Calculated properties

[DFT-PBE] NiAuSn2 (space group P-3m1): formation energy = -0.23 eV/atom
[DFT-r2SCAN] Pb2Ge (space group Fm-3m): formation energy = 0.16 eV/atom
[DFT-PBEsol] ZrHfS4 (space group R-3m): formation energy = -1.38 eV/atom
[PW91] TaVS5 (space group Pm) (remark: doubtful: it includes the strain energy of another functional's geometry): formation energy = -0.67 eV/atom
[DFT-PBEsol] CaTa2O6 (calcium metatantalate) (space group P4_2/mnm): formation energy = -3.03 eV/atom
[DFT-PBE] LiNbBr6 (space group R-3): formation energy = -1.24 eV/atom
[DFT-r2SCAN] TaWMo2Se8 (space group P3m1) (remark: doubtful: it includes the strain energy of another functional's geometry): formation energy = -0.75 eV/atom
[DFT-PBE] MgCo2 (space group P63/mmc), spins ferromagnetic (remark: doubtful: it includes the strain energy of another functional's geometry): formation energy = 0.04 eV/atom
[optB86b-vdW] ordered Pd2Ge0.5Si0.5 (space group C2/m): formation energy = -0.50 eV/atom
[AM05] α-trimagnesium dibismuthide (space group P-3m1): formation energy = -0.20 eV/atom [measured: formation enthalpy -126.8 kJ/mol]
[DFT-PBE] low cristobalite (silicon(IV) oxide) (remark: doubtful: it includes the strain energy of another functional's geometry): formation energy = -2.68 eV/atom [measured: formation enthalpy -909.5 kJ/mol, or -3.142 eV/atom (α-cristobalite, 298 K)]
[rSCAN] Ga2B2N3Sb (space group Pmm2) (remark: doubtful: it includes the strain energy of another functional's geometry): formation energy = -0.18 eV/atom